DFT results

r²SCAN + spin-orbit coupling predicts that Al3Na7O8 in #2 has a spin-splitting energy ΔE (VB) of 0.00 meV, a linear-in-k valence-band spin-splitting parameter of 0.00 eV Å, a spin splitting of the conduction band of 0.00 meV and a spin-splitting parameter α of the conduction band of 0.00 eV Å.
r²SCAN shifted to the HSE06 gap gives Zr2MgO5 in #63 a long-wavelength refractive index of 1.89, an electronic part of the relative permittivity (εel) of 3.56, a real refractive index (589 nm) of 1.92, a long-wavelength refractive-index anisotropy of 0.062, an optical anisotropy Δn (589 nm) of 0.066 and an Abbe number of 43.
r²SCAN predicts that Sc8NiIn3 in P63mc has a magnitude of the In quadrupole coupling constant of 88.4 MHz and a highest ν_NQR(In) of 13.7 MHz.
r²SCAN gives SnInAgS4 in #74 an electron density-of-states effective mass of 0.18 mₑ, an effective density of states in the conduction band at 300 K of 1.9e+18 per cm³, an energy separation between the two lowest conduction bands of 0.21 eV, a hole effective mass mh* of 0.89 mₑ, a hole density-of-states effective mass of 3.1 mₑ and a 300 K effective density of valence-band states NV of 1.4e+20 per cm³.